First-principles data

1. isolated Fe adatom on Ta(110): RPBE (remark: the same calculation in r2SCAN+rVV10 missed its lab check on metal adatoms; functionals disagree on its spin) adatom adsorption energy, E<sub>ads</sub> = E(slab+atom) − E(slab) − E(atom) -4.001 eV
2. H abstraction step Ir(N,N′-dimethylacetamidinate)(CO)<sub>2</sub>* → Ir(CH<sub>3</sub>NC(CH<sub>3</sub>)NCH<sub>2</sub>)(CO)<sub>2</sub>* + H* on iridium(111) at an Al precoverage of 11.2 nm⁻², 1.61 nm² cell, Me-amd: N,N'-dimethylacetamidinate: RPBE//rev-vdW-DF2 (remark: the surface itself rearranges; an adsorbed state may be short-lived; the barrier may be far too high, as the path may not begin at the reactant's lowest pose; the search may have missed a lower arrangement of the layer; only an estimate, as no saddle converged) transition-state energy relative to the adsorbed reactant 1.44 eV
3. aluminium nitride, (Be<sub>Al</sub>–Y<sub>Al</sub>) defect complex, charge 0, spin 1/2, about C1 symmetry, nucleus: N with 1 Be at 1.79 Å and 3 Al at 1.88 to 1.89 Å, 2.61 Å from the atom with the most spin: DFT-HSE06 p-orbital spin population in the atom's PAW sphere 0.111 electrons
4. wolfram (space group Im-3m), ordered alloy formed by replacing 1 out of every 16 W atoms with P, neutral W<sub>15</sub>P supercell, space group Pm-3m, uniaxial tension along [100], transverse stresses relaxed: DFT-r2SCAN tensile stress (true) at 13.9% extension 25.8 GPa, tensile stress (true) at 15% extension 25.7 GPa, tensile stress (true) at 16.2% extension 24.9 GPa, tensile stress (true) at 17.5% extension 23.9 GPa
5. (101) surface of α-cristobalite SiO<sub>2</sub> with 4.9 Q³ silanols/nm², band of the O-H stretch of OH bonded to Hf and O (one mode per cell) at the reacting site after the step O-HfCl3* + H2O2 → O-HfCl2(OOH)* + HCl (earlier: HfCl4 binds at O-H and loses Cl as HCl), cell covering 1.6 square nanometres: HSE06-D3(BJ) (remark: not checked against measurements; the product may have lower forms) surface-normal component of the infrared intensity per cell 55 km/mol
6. bulk α (corundum, R-3c) Ga2O3: PBEsol on r2SCAN+rVV10 geometries (remark: not checked against measurements) energy with respect to the bulk β phase (space group C2/m) 24.7 meV per cation
7. amorphous In-Ga-Zn oxide (In:Ga:Zn = 2:3:1), Ga atom (with a share of the trapped electrons; neighbours O at 1.91, 1.92 and 2.09 Å; nearest metal In at 2.82 Å; 2.26 Å from the defect) at an O vacancy holding one H (charge -1; as H on metal; the missing O was bonded to 1 In, 1 Ga and 1 Zn; nearest metals In at 1.8 Å, Zn at 2.1 Å, Ga at 2.3 Å, In at 3.2 Å and In at 3.3 Å): LAK on r2SCAN geometries (remark: such values missed their lab check; a learned potential made the glass; it may ionize in a larger cell; metals trap two of the electrons, and in HSE06 such forms are almost never as stable as charge +1; includes a lasting rearrangement of the glass) nuclear quadrupole coupling constant C_Q of ⁷¹Ga -30.3 MHz, EFG tensor asymmetry 0.74
8. non-crystalline In–Ga–Zn oxide with [In]:[Ga]:[Zn] = 2:1:3, O atom (neighbours Ga at 1.85 Å (which has 4 O), Ga at 1.86 Å (5 O), Zn at 1.91 Å (4 O)), quenched, defect-free, sample ID 1, 1 eV broadening applied, energy calibrant: measured ZnO peak: LAK with a full core hole on r2SCAN geometries (remark: not checked against measurements; a learned potential made the glass) oxygen K-edge photoabsorption cross section at peak 1 of 4 1.24 Mb, oxygen K-edge photoabsorption cross section at peak 2 of 4 0.75 Mb, O K-edge XANES intensity at the top of peak 3 of 4 (as a cross section) 0.62 Mb, cross section at the 4th of 4 maxima in the O K-edge XANES 0.44 Mb
9. non-crystalline In–Ga–Zn oxide with [In]:[Ga]:[Zn] = 10:1:1, In atom (bonded to 6 O; 3.60 Å from the defect) at an O vacancy (charge +2; the missing O was bonded to 4 In; nearest metals In at 2.3 Å, In at 2.5 Å, In at 2.5 Å, In at 3.1 Å and In at 3.6 Å): HSE06 on r2SCAN geometries (remark: such values missed their lab check, which had only other elements; a learned potential made the glass) C_Q (e²qQ/h) of ¹¹⁵In -201 MHz
10. SiH3 adsorbed on Mo(110) precovered with 2.3 (Cp) per nm², 1.75 nm² cell: optB88-vdW//rev-vdW-DF2 (remark: the same calculation in rev-vdW-DF2 missed its lab check on clean surfaces; the clean surface's cell may differ in width) ΔΔE_ads vs. clean surface (positive = weaker binding) -0.15 eV
11. one adsorbed tin atom at a step with a triangular microfacet (B type) on the (0001) surface of ruthenium: transition-state theory on r2SCAN+rVV10 with PBEsol's prefactor (remark: this method missed its lab check on barriers; the program warned about an electronic state; the slab's magnetism may be an artefact; only a scale, as the barrier is under 3 kT) k<sub>terrace</sub> per path for hopping (T = 400 °C) 1.3e+11 s⁻¹
12. non-crystalline In–Ga–Zn oxide with [In]:[Ga]:[Zn] = 1:1:2, Zn atom (bonded to 4 O; 2.96 Å from the defect) at an O vacancy with one H 4.3 Å away (charge -1; as H on metal; the missing O was bonded to 2 In and 2 Zn; the metals nearest to the vacant site are In at 1.7 Å, Zn at 1.9 Å, Zn at 2.0 Å, Zn at 2.6 Å and Zn at 3.3 Å): HSE06 on r2SCAN geometries (remark: such values missed their lab check; a learned potential made the glass; it may ionize in a larger cell; metals trap two of the electrons, and in HSE06 such forms are almost never as stable as charge +1; includes a lasting rearrangement of the glass) ⁶⁷Zn NQCC (C_Q) 20.1 MHz
13. the gas-phase protolysis MoOCl2I2 + HI → MoOClI3 + HCl: PW6B95-D3(BJ)//ωB97X-D3(BJ) (remark: the same calculation in ωB97M-V missed its lab check on activation energies) enthalpy barrier at 298 K with respect to the free reactants on the singlet potential energy surface 26.6 kJ mol⁻¹
14. the reaction H2* → 2 H* on Co/Si-terminated CoSi(100) precovered with 13.7 Si per nm², 1.17 nm² cell: optB88-vdW//rev-vdW-DF2 (remark: not checked against measurements) reaction energy with each species adsorbed separately -0.97 eV
15. polar orthorhombic (Pca21) Hf0.5Zr0.5O2 with Li on 6.25% of the cation sites and compensating vacancies on 4.69% of the O sites, stress-free, one quasi-random Hf15Zr15Li2O61 cell, single domain, axis 1 the long one and 3 along the polarization as counted from fluorite: r2SCAN+rVV10 (remark: the polar phase is strongly distorted) C33 at fixed internal atomic coordinates 441 GPa
16. Si on Hf's site near the interface of HfO2/SiO2 on Si(001), 1.9 Å from the second SiO<sub>2</sub>/HfO<sub>2</sub> interface, numbered 3, into amorphous HfO<sub>2</sub>, 6 O bonded: DFT-r2SCAN (remark: one site in one model; shallow levels aren't counted) Fermi-level-independent charge state within the band gap of Si 0.00 e
17. antiferrodistortive strontium titanium trioxide, Mo<sub>Ti</sub>, charge +1, spin 1/2, about C1 symmetry, nucleus: Ti with 6 O at 1.89 to 2.02 Å, 3.92 Å from the atom with the most spin: DD-PBE0 on HSE06 geometries (remark: not checked against measurements; some of the distortion may be the host's own) e²qQ/h of ⁴⁷Ti 3.11 MHz
18. bare h-La<sub>2</sub>O<sub>3</sub>(0001), O atom (bonded to H and C, and to La of the surface; donating an H bond to O) of intact adsorbed acetylacetone (enol), surface coverage 0.83 nm⁻²: PBEsol ΔSCF on r2SCAN+rVV10 geometries (remark: not checked against measurements; at best metastable, as a reacted form is lower; a little less sure, as it converged slowly) O 1s XPS binding-energy shift w.r.t. O bonded to H and C in gas-phase 2,4-pentanedione (Hacac) -1.99 eV
19. Mo(NH<sub>3</sub>)P(PF<sub>3</sub>)<sub>4</sub>(ad) → Mo(NH<sub>3</sub>)(PF<sub>3</sub>)<sub>4</sub>(ad) + P(ad) on β-Mo<sub>2</sub>N(001) (Mo/N-terminated): RPBE//rev-vdW-DF2 transition-state energy relative to the adsorbed reactant 0.89 eV
20. hafnium(IV) silicate (space group I4<sub>1</sub>/amd), Rh<sub>Si</sub>: DD-RSH-CAM distance between Rh and its nearest neighbor O in the +2 charge state 1.74 Å, off-center distance of the Rh dopant, charge state +2 0.42 Å, distance between Rh and its nearest neighbor O in the +1 charge state 1.77 Å, off-center distance of the Rh dopant, charge state +1 0.00 Å, distance between Rh and its nearest neighbor O in the 0 charge state 1.82 Å, off-center distance of the Rh dopant, charge state 0 0.01 Å
21. La<sub>2</sub>Si<sub>2</sub>O<sub>7</sub> glass, reaction La-O + H2S → La-SH + H-O of one molecule with one La-O bond, lowest identified by screening such bonds: PBE0-D3(BJ) on r2SCAN+rVV10 geometries (remark: the same calculation in r2SCAN+rVV10 missed its lab check on reaction energies; a learned potential made the glass; the search is unsure in glasses with a metal; the attacked bond doesn't fully break) overall reaction energy from the free gas molecule and guest-free glass to the product (negative if downhill) -1.30 eV
22. h-boron nitride, (Mg<sub>B</sub>–V<sub>N</sub>) defect complex, at the measured lattice, charge -1, spin 1/2, about Cs symmetry, nucleus: Mg with 3 N at 1.91 to 2.34 Å, part of the defect, 2.36 Å from the atom with the most spin: DFT-HSE06 ²⁵Mg NQCC 17.8 MHz, asymmetry parameter of the electric-field-gradient (EFG) tensor 0.26, net unpaired spin inside the atomic Voronoi polyhedron 0.089 electrons, s-orbital spin population in the atom's PAW sphere 0.013 electrons, p-orbital spin population in the atom's PAW sphere 0.010 electrons, d-orbital spin population in the atom's PAW sphere 0.002 electrons
23. titanium (space group P6<sub>3</sub>/mmc), close-packed step edges (alternating A/B) on the (0001) face, non-reconstructed (0 1 -1 11) vicinal with single-height steps separating terraces of width 13.8 Å, per-step average over the alternating pair: RPBE on rescaled PBEsol geometries (remark: the same calculation in r2SCAN+rVV10 missed its lab check) step formation energy E<sub>step</sub> per unit cell along the step 195 meV, step energy per unit length 65.8 meV/Å
24. non-crystalline In-Ga oxide of metal composition In:Ga = 2:1, O atom (bonded to 4 In; 3.51 Å from the defect) at an O vacancy holding one H (charge -1; as H on metal; the missing O was bonded to 2 In and 2 Ga; nearest metals In at 1.9 Å, Ga at 2.1 Å, In at 2.2 Å, Ga at 2.3 Å and Ga at 3.4 Å): LAK on r2SCAN geometries (remark: such values missed their lab check; a learned potential made the glass; it may ionize in a larger cell; metals trap two of the electrons, and in HSE06 such forms are almost never as stable as charge +1; includes a lasting rearrangement of the glass) ¹⁷O quadrupole coupling constant (C_Q) 3.88 MHz